First-principles data

SCAN gives Ta2MnIn in P4/mmm (remark: doubtful: it includes the strain energy of another functional's geometry) a formation enthalpy of 0.0 eV/atom.
TPSS predicts that Cu2CdSiSSe3 in Cm (remark: doubtful: it includes the strain energy of another functional's geometry) has a formation enthalpy of -0.4 eV/atom.
PBEsol predicts that LuCuP2 in P4/nmm has a formation enthalpy of -0.9 eV/atom.
MACE-MPA-0 (machine-learned potential) predicts that Ti4WCo in Cmmm has a formation enthalpy of -0.1 eV/atom.
r2SCAN+D3(BJ) predicts that C4N5Te3 in P-1 has a formation enthalpy of 0.5 eV/atom.
PET-OMat-S (machine-learned potential) gives Nb2IrAl5 in C2/m a formation enthalpy of -0.3 eV/atom.
HSE06 gives Cu2Al9 in P2_1/c (remark: doubtful: it includes the strain energy of another functional's geometry) a formation enthalpy of 0.0 eV/atom.
PET-MAD-S 1.6 (machine-learned potential) predicts that MgGe2 in R-3m has a formation enthalpy of -0.1 eV/atom.
PET-OMat-S (machine-learned potential) predicts that FeAu5 in Cmmm (remark: not the ground state) has a formation enthalpy of 0.1 eV/atom.
HSE06 predicts that WRh2 in I4/mmm has a formation enthalpy of -0.2 eV/atom.
r2SCAN+D3(BJ) gives W4Te3 in R-3m a formation enthalpy of 0.7 eV/atom.
HSE06 gives Fr8HfZrTe8 in Amm2 a formation enthalpy of -1.1 eV/atom.
PBEsol gives ZnTiP2O8 in C2/m a formation enthalpy of -2.4 eV/atom.
PET-OMat-S (machine-learned potential) gives Hf5Fe4Ge in P4/mmm a formation enthalpy of -0.3 eV/atom.
PBEsol predicts that Rb2Ag2HfTe4 in C2/m has a formation enthalpy of -0.7 eV/atom.
r2SCAN predicts that Cu5Fe in Cmmm has a formation enthalpy of 0.1 eV/atom.
PET-OMat-S (machine-learned potential) predicts that ZrSb in P2_13 has a formation enthalpy of -0.7 eV/atom.
LDA gives NaUO4 in R-3m a formation enthalpy of -2.7 eV/atom.
PBEsol predicts that Mg2Zn2SeTe3 in P3m1 has a formation enthalpy of -0.7 eV/atom.
BEEF-vdW predicts that Mn3Fe3Co2Pd2 in P4mm has a formation enthalpy of 0.0 eV/atom.
r2SCAN predicts that SrTa2Nb2O11 in Cm has a formation enthalpy of -3.1 eV/atom.
PBEsol predicts that Sn4Ge2S3Te3 in Pm has a formation enthalpy of -0.3 eV/atom.
r2SCAN+D3(BJ) gives TiPtSn2S8 in P2/m a formation enthalpy of -0.8 eV/atom.
rev-vdW-DF2 gives TaNb2WSe8 in P-6m2 a formation enthalpy of -0.8 eV/atom.
MACE-MPA-0 (machine-learned potential) gives MnIr2Ga4 in R-3m a formation enthalpy of -0.4 eV/atom.
MACE-MPA-0+D3(BJ) (machine-learned potential) gives SrCaP4O8 in Cm a formation enthalpy of -2.2 eV/atom.
r2SCAN+D3(BJ) predicts that C2N2Te4 in P21/c (remark: doubtful: it includes the strain energy of another functional's geometry) has a formation enthalpy of 0.5 eV/atom.
SOGGA gives Na2ZnSnSe4 in Fmm2 a formation enthalpy of -0.7 eV/atom.
WC gives Ti5Rh3 in Im-3m a formation enthalpy of -0.6 eV/atom.
PBEsol predicts that CoIn2Si2 in C2/m has a formation enthalpy of 0.0 eV/atom.
PET-OMAD-S (machine-learned potential) gives HgCd6S3Se4 in R3m a formation enthalpy of -0.4 eV/atom.
PET-OMAD-S (machine-learned potential) predicts that Ga2Al4AsBi5 in P3m1 has a formation enthalpy of 0.0 eV/atom.